First-principles data

AlCl adsorbed on the Mo(111) surface | detailed balance with unit sticking on RPBE//rev-vdW-DF2 (remark: the same calculation in rev-vdW-DF2 missed its lab check on binding energies; some starts fell apart, so it may be short-lived) | log10(kd/s⁻¹) for desorption at 200 °C: -15.6 | log10(kd/s⁻¹) for desorption at 300 °C: -10.1 | log10(kd/s⁻¹) for desorption at 400 °C: -6.3